DFT results

LDA gives Co substituting for Cu (site 2 of 3) in trigonal PtCu intermetallic in P3m1, no. 156 (16.7% Co-doped) a density of states within about 0.4 eV of the Fermi level of 0.735 states/eV per atom, a spin polarisation near the Fermi level of -21.84 %, a net spin moment of the cell of 2.12 μB and a largest spin moment on one atom of 1.695 μB.

revPBE+D3 predicts that Pb substituting for Al (next to 1 Al and 3 Te) in a sheet of Al2TeSe (1 in 18) (remark: doubtful) has a work function of 3.79 eV.

r2SCAN gives the (001) surface of Ge in P43212 (5.3 Å film, hydrogen-capped) a computed smallest direct gap of 2.353 eV.

HSE06 gives a neutral Sb interstitial in In2AsSb in P3m1 (36-atom cell) a computed gap between filled and empty levels of 0.105 eV and a largest spin moment on one atom of 0.162 μB.